{"compound": "B8 AlAs", "system": "(21-30) surface", "method": "r²SCAN+rVV10", "WF [eV]": 5.40}
{"compound": "orthorhombic Pt1 Sn1 Sr1", "space_group": "Pnma, #62", "system": "(210) surface", "method": "DFT-r2SCAN", "WF [eV]": 3.19}
{"compound": "trigonal C2 Se1 U2", "space_group": "P-3m1, #164", "system": "(01-11) surface", "method": "r²SCAN+rVV10", "WF [eV]": 3.73}
{"compound": "tetragonal Sr3 Zn1", "space_group": "P4/mmm, #123", "system": "(110) surface", "method": "r²SCAN+rVV10", "WF [eV]": 2.72}
{"compound": "tetragonal Ge1 Ta2", "space_group": "I4/mcm, #140", "system": "(111) surface", "method": "DFT-r2SCAN", "WF [eV]": 4.11}
{"compound": "monoclinic Cu1 Ge4 Hf4", "space_group": "C2/m, #12", "system": "(20-1) surface", "method": "DFT-r2SCAN", "WF [eV]": 4.26}
{"compound": "Ho2PSe", "space_group": "Pmmn", "system": "(010) surface", "method": "DFT-r2SCAN", "WF [eV]": 2.80}
{"compound": "orthorhombic Cu11 Y3", "space_group": "Immm, #71", "system": "(011) surface", "method": "DFT-r2SCAN", "WF [eV]": 3.85}
{"compound": "tetragonal Ni3 Pd1", "space_group": "I4/mmm, #139", "system": "(213) surface", "method": "DFT-r2SCAN", "WF [eV]": 4.57}
{"compound": "trigonal Ga2 O1 Sc6", "space_group": "P-3m1, #164", "system": "(02-21) surface", "method": "r²SCAN+rVV10", "WF [eV]": 3.59}
{"compound": "orthorhombic C2 U1 V1", "space_group": "Pnma, #62", "system": "(111) surface", "method": "DFT-r2SCAN", "WF [eV]": 3.44}
{"compound": "Gd2C", "space_group": "R-3m", "system": "(10-17) surface", "method": "r²SCAN+rVV10", "WF [eV]": 2.83}
{"compound": "monoclinic Nb1 Se5", "space_group": "C2/m, #12", "system": "(40-1) surface", "method": "rev-vdW-DF2", "WF [eV]": 4.77}
{"compound": "trigonal Al2 Ga1 Ti3", "space_group": "P-3m1, #164", "system": "(10-10) surface", "method": "DFT-r2SCAN", "WF [eV]": 4.01}
{"compound": "Cr3Si-type Mo₃Pt", "system": "(221) surface", "method": "r²SCAN+rVV10", "WF [eV]": 4.44}
{"compound": "ErIrP", "space_group": "Pnma", "system": "(101) surface", "method": "DFT-r2SCAN", "WF [eV]": 2.71}
{"compound": "tetragonal Ga8 Ir1 Lu2", "space_group": "P4/mmm, #123", "system": "(101) surface", "method": "DFT-r2SCAN", "WF [eV]": 3.98}
{"compound": "Zr3Ga3Al", "space_group": "Cmcm", "system": "(151) surface", "method": "DFT-r2SCAN", "WF [eV]": 4.10}
{"compound": "monoclinic Ta1 Ti4 V1", "space_group": "C2/m, #12", "system": "(010) surface", "method": "DFT-r2SCAN", "WF [eV]": 4.37}
{"compound": "HfNb6Mo2", "space_group": "C2/m", "system": "(201) surface", "method": "DFT-r2SCAN", "WF [eV]": 3.91}
{"compound": "antiperovskite Co₃PdN", "system": "(310) surface", "method": "DFT-r2SCAN", "WF [eV]": 4.41}
{"compound": "orthorhombic Pt3 Sc2 Si5", "space_group": "Cmc2₁, #36", "system": "(100) surface", "method": "DFT-r2SCAN", "WF [eV]": 4.39}
{"compound": "orthorhombic Ga1 Nb1 Ti2", "space_group": "Cmcm, #63", "system": "(221) surface", "method": "DFT-r2SCAN", "WF [eV]": 4.28}
{"compound": "orthorhombic Ni2 Rh1 Zr1", "space_group": "Cmcm, #63", "system": "(221) surface", "method": "DFT-r2SCAN", "WF [eV]": 4.27}
{"compound": "orthorhombic Hf3 N1 Sn1", "space_group": "Cmcm, #63", "system": "(011) surface", "method": "DFT-r2SCAN", "WF [eV]": 3.63}
{"compound": "monoclinic C5 Nb5 Ti1", "space_group": "C2/m, #12", "system": "(010) surface", "method": "DFT-r2SCAN", "WF [eV]": 3.73}
{"compound": "trigonal Al4 Fe3 Tc2", "space_group": "P-3m1, #164", "system": "(11-20) surface", "method": "DFT-r2SCAN", "WF [eV]": 4.72}
{"compound": "tetragonal Si4 V5", "space_group": "P4₁2₁2, #92", "system": "(110) surface", "method": "DFT-r2SCAN", "WF [eV]": 4.75}
{"compound": "GdNiGa2", "space_group": "Cmcm", "system": "(170) surface", "method": "DFT-r2SCAN", "WF [eV]": 3.21}
{"compound": "rhombohedral Hf6 In1 N1", "space_group": "R-3, #148", "system": "(10-11) surface", "method": "DFT-r2SCAN", "WF [eV]": 3.77}
{"compound": "LiSr2Fe2N3", "space_group": "C2/c", "system": "(111) surface", "method": "DFT-r2SCAN", "WF [eV]": 2.25}
{"compound": "tetragonal Bi3 Pd12 Zn1", "space_group": "P4/mmm, #123", "system": "(112) surface", "method": "DFT-r2SCAN", "WF [eV]": 4.43}